DFT results

- In2AlP3 (C222), neutral Al interstitial, 24-atom cell, from the pure elements: GGA-PBEsol E_form 3.25 eV
- Ba3CaRu2O9 (P63/mmc), neutral O vacancy (next to 2 Ru), 30-atom cell, from the pure elements: GGA-PBEsol (remark: not the ground state; doubtful) E_form 3.25 eV